DFT results

crystal, symmetry, case, functional, result
LiTaMoO₆, "P2₁/c, No. 14", pair: Mo Ta, "PET-MAD, in a cluster expansion on structures that the potential relaxed and DFT didn't", E_ord (MLIP-CE) 3 meV/atom
Tb₂MnN₃, "Immm, No. 71", -, r2SCAN, formation energy per atom -1.49 eV per atom
NiSi₅P₃, "F222, No. 22", -, r2SCAN, formation energy per atom -0.14 eV per atom
Cs₂Au, "I4/mmm, No. 139", -, "phonons alone in r2SCAN, at 300 K", electronic mean free path ℓ at T = 300 K calculated with r²SCAN 12.9 nm